First-principles data

We ran one-shot HSE06 on r2SCAN+rVV10 orbitals and geometries on a vacuum-separated Hf₀.₅Zr₀.₅O₂ (001) slab containing 6 cation planes and constructed from the non-centrosymmetric orthorhombic structure (space group Pca2_1) (P ∥ c, alternating Hf/Zr planes, 1×2 cell, 3 adsorbed F⁻ (+ face) and 3 O → F (− face) per 53 Å²) (remark: not checked against measurements; includes the effect of the field from its faces' net charge; it may have no barrier to the lower form; rough, as the bare film leaves this phase; only metastable) and found that its formation energy per surface charge pair from the bare film and HF, with H₂O as byproduct (negative values are favorable) is -1.961 eV. When a vacuum-separated HfO₂ (110) slab containing 6 cation planes and constructed from the tetragonal structure (space group P42/nmc) (Miller indices referred to a 3.6 × 3.6 × 5.2 Å cell, 2 NH₃ adsorbed per 26 Å² surface cell on each side) is calculated with LDA on r2SCAN+rVV10 geometries (remark: not checked against measurements; it may have no barrier to the lower form; the bare film was held to its symmetry; only metastable), the total-energy change on adsorption per NH₃ added to the pristine slab (negative if stabilizing) is -1.421 eV. When a vacuum-separated ZrO₂ (011) slab containing 8 cation planes and constructed from the non-centrosymmetric orthorhombic structure (space group Pca2_1) (P ∥ c, F⁻(ads) on the P+ face and H⁺(ads) on the P− face, 1 of each per 38 Å² cell) is calculated with one-shot HSE06 on r2SCAN+rVV10 orbitals and geometries (remark: not checked against measurements; the bare film is only metastable), the E_ads per charge pair put on the faces of the bare film by taking up HF (negative if favourable) is -3.056 eV.